First-principles data

| formula | space group | case | observed | functional | remark | result |
|---|---|---|---|---|---|---|
| Ta2P3 | P-6m2 | - | - | HSE12s | - | D(E) averaged from about 0.2 eV below to about 0.2 eV above E$_F$ 0.511 states/eV per atom |
| RuNi2Cu | P-6m2 | -2.25% uniaxial strain along [1-100] | - | HISS | - | D(E) averaged from about 0.2 eV below to about 0.2 eV above E$_F$ 0.576 states/eV per atom; avg. Fermi velocity v$_F$ 5.430 10⁵ m/s |
| Lu2NS | R3m | on the lattice of Sc2NS | - | hybrid DFT (HSE06) | - | D(E) averaged from about 0.2 eV below to about 0.2 eV above E$_F$ 0.304 states/eV per atom; avg. Fermi velocity v$_F$ 5.346 10⁵ m/s |
| ZrPtGa | P63/mmc | - | - | DFT (LDA) | - | D(E) averaged from about 0.2 eV below to about 0.2 eV above E$_F$ 0.520 states/eV per atom |
| Ga2AlPBi2 | I-4m2 | - | - | DFT (PBEsol) | - | D(E) averaged from about 0.2 eV below to about 0.2 eV above E$_F$ 0.062 states/eV per atom |
| Cu$_2$Al$_3$ | P$\bar{3}$m1, #164 | - | - | hybrid DFT (HSE06) | - | D(E) averaged from about 0.2 eV below to about 0.2 eV above E$_F$ 0.206 states/eV per atom |
| NbTiMn$_4$ | F$\bar{4}$3m, #216 | on the lattice of HfTiMn4 | - | DFT (PBEsol) | - | D(E) averaged from about 0.2 eV below to about 0.2 eV above E$_F$ 1.384 states/eV per atom; spin polarization around the Fermi energy 5.67 %; maximum local spin moment 0.667 μB |
| ThSi2-type YSi$_2$ | I4$_1$/amd, #141 | - | - | DFT (r2SCAN) | - | D(E) averaged from about 0.2 eV below to about 0.2 eV above E$_F$ 0.404 states/eV per atom; unscreened plasma energy averaged over polarisation directions 5.574 eV; intraband plasma energy for polarisation parallel to the basal plane 5.077 eV; Drude plasma frequency for light polarized along c 6.453 eV; ⟨ρλ⟩ (orientational average) 12.32 10⁻¹⁶ Ω m²; ρ$_{0λ}$ within the basal plane 13.88 10⁻¹⁶ Ω m² |
| AlRh$_2$NiC | P4/mmm, #123 | - | - | DFT (LDA) | - | D(E) averaged from about 0.2 eV below to about 0.2 eV above E$_F$ 0.655 states/eV per atom |
| Ge$_2$SiC | P3m1, #156 | - | - | hybrid DFT (HSE06) | - | D(E) averaged from about 0.2 eV below to about 0.2 eV above E$_F$ 0.097 states/eV per atom |
| orthorhombic Cu$_3$Ge | - | +3% biaxial strain in the (010) plane | - | DFT (LDA) | - | D(E) averaged from about 0.2 eV below to about 0.2 eV above E$_F$ 0.283 states/eV per atom |
| AgAl7 | P-1 | - | - | hybrid DFT (HSE06) | - | D(E) averaged from about 0.2 eV below to about 0.2 eV above E$_F$ 0.339 states/eV per atom |
| WIr$_2$Cu | I4/mmm, #139 | - | - | DFT (PBEsol) | - | D(E) averaged from about 0.2 eV below to about 0.2 eV above E$_F$ 0.440 states/eV per atom; avg. Fermi velocity v$_F$ 5.935 10⁵ m/s; shear modulus (VRH average) 135.5 GPa; Young's modulus (Voigt–Reuss–Hill average) 357.0 GPa; C$_{11}$ 426.6 GPa; C$_{12}$ 261.4 GPa |
| Hf$_3$TaN$_4$ | Pmm2, #25 | +0.75% uniaxial strain along [100] | - | rev-vdW-DF2 | - | D(E) averaged from about 0.2 eV below to about 0.2 eV above E$_F$ 0.313 states/eV per atom |
| ordered GaTe$_{0.5}$Se$_{0.5}$ | R$\bar{3}$m, #166 | +4.5% shear strain between [11-20] and [1-100] | - | optB86b-vdW | - | D(E) averaged from about 0.2 eV below to about 0.2 eV above E$_F$ 0.401 states/eV per atom; avg. Fermi velocity v$_F$ 9.312 10⁵ m/s |
| Pt6AuBi | Fm-3m | - | - | DFT (r2SCAN) | - | D(E) averaged from about 0.2 eV below to about 0.2 eV above E$_F$ 0.817 states/eV per atom |
| W$_4$Ag | I4/mmm, #139 | - | - | hybrid DFT (HSE06) | - | D(E) averaged from about 0.2 eV below to about 0.2 eV above E$_F$ 0.650 states/eV per atom |
| Ag$_2$Al | Fm$\bar{3}$m, #225 | - | - | BLYP | - | D(E) averaged from about 0.2 eV below to about 0.2 eV above E$_F$ 0.444 states/eV per atom; avg. Fermi velocity v$_F$ 10.69 10⁵ m/s |
| PtAu2In | P4/mmm | - | - | DFT (r2SCAN) | - | D(E) averaged from about 0.2 eV below to about 0.2 eV above E$_F$ 0.450 states/eV per atom; avg. Fermi velocity v$_F$ 7.095 10⁵ m/s; unscreened plasma energy averaged over polarisation directions 6.665 eV; intraband plasma energy for polarisation parallel to the basal plane 7.106 eV; Drude plasma frequency for light polarized along c 5.682 eV; ⟨ρλ⟩ (orientational average) 9.505 10⁻¹⁶ Ω m² |
| Au3Al | R-3m | - | - | DFT (LDA) | - | D(E) averaged from about 0.2 eV below to about 0.2 eV above E$_F$ 0.282 states/eV per atom |
| B11 TiAu | P4/nmm, #129 | +2.4% uniaxial strain along [001], other dimensions held | - | DFT (r2SCAN) | - | D(E) averaged from about 0.2 eV below to about 0.2 eV above E$_F$ 0.508 states/eV per atom; avg. Fermi velocity v$_F$ 4.448 10⁵ m/s; ΔE vs. the undeformed cell 6.114 meV atom⁻¹; uniaxial normal stress (compression negative) 4.643 GPa |
| B2 CoFe | Pm$\bar{3}$m, #221 | -3% biaxial strain in the (111) plane, other dimensions held | unstrained CoFe (ordered CsCl type, Pm-3m): ordered moment = 3.05 μB (for Fe, approximate) | DFT (PBEsol) | - | D(E) averaged from about 0.2 eV below to about 0.2 eV above E$_F$ 0.821 states/eV per atom; avg. Fermi velocity v$_F$ 3.540 10⁵ m/s; spin polarization around the Fermi energy -62.45 %; maximum local spin moment 2.685 μB; ΔE vs. the undeformed cell 37.77 meV atom⁻¹; average in-plane normal stress (+ tensile, − compressive) -19.17 GPa |
| Y$_5$Co$_4$Cu | P4/mmm, #123 | on the lattice of Sc5Co4Cu | - | WC | doubtful | D(E) averaged from about 0.2 eV below to about 0.2 eV above E$_F$ 0.572 states/eV per atom |
| Na$_2$CuAsTe$_4$ | I$\bar{4}$2m, #121 | - | - | DFT (r2SCAN) | - | D(E) averaged from about 0.2 eV below to about 0.2 eV above E$_F$ 0.492 states/eV per atom |
| ScZrP | P4/nmm, #129 | - | - | TPSS | - | D(E) averaged from about 0.2 eV below to about 0.2 eV above E$_F$ 0.907 states/eV per atom |
| Ca$_2$P | Pnnm, #58 | on the lattice of Sr2P | - | GAM | - | D(E) averaged from about 0.2 eV below to about 0.2 eV above E$_F$ 0.889 states/eV per atom |
| MnFe2ZnN | P4/mmm | - | - | hybrid DFT (HSE06) | - | D(E) averaged from about 0.2 eV below to about 0.2 eV above E$_F$ 0.273 states/eV per atom; spin polarization around the Fermi energy -58.68 %; maximum local spin moment 3.494 μB |
| VRuGe | P$\bar{6}$m2, #187 | on the lattice of NbRuGe | - | DFT (PBEsol) | - | D(E) averaged from about 0.2 eV below to about 0.2 eV above E$_F$ 0.790 states/eV per atom; avg. Fermi velocity v$_F$ 3.737 10⁵ m/s; unscreened plasma energy averaged over polarisation directions 4.687 eV; intraband plasma energy for polarisation parallel to the basal plane 4.112 eV; Drude plasma frequency for light polarized along c 5.666 eV; ⟨ρλ⟩ (orientational average) 9.682 10⁻¹⁶ Ω m² |
| Ni$_2$AuAg | Fm$\bar{3}$m, #225 | - | - | DFT (PBEsol) | - | D(E) averaged from about 0.2 eV below to about 0.2 eV above E$_F$ 1.378 states/eV per atom; avg. Fermi velocity v$_F$ 1.892 10⁵ m/s; spin polarization around the Fermi energy -45.42 %; shear modulus (VRH average) 43.23 GPa; Young's modulus (Voigt–Reuss–Hill average) 120.0 GPa; C$_{11}$ 187.7 GPa |
| AuGa$_7$ | Fm$\bar{3}$m, #225 | - | - | DFT (LDA) | - | D(E) averaged from about 0.2 eV below to about 0.2 eV above E$_F$ 0.324 states/eV per atom |
| Sc$_3$GeO | Pm$\bar{3}$m, #221 | - | - | SCAN | - | D(E) averaged from about 0.2 eV below to about 0.2 eV above E$_F$ 0.896 states/eV per atom |
| beta-Sn | I41/amd | +1% uniaxial strain along [001], other dimensions held | - | r²SCAN-L | - | D(E) averaged from about 0.2 eV below to about 0.2 eV above E$_F$ 0.489 states/eV per atom; avg. Fermi velocity v$_F$ 12.03 10⁵ m/s; ΔE vs. the undeformed cell 0.571 meV atom⁻¹; uniaxial normal stress (compression negative) 0.695 GPa |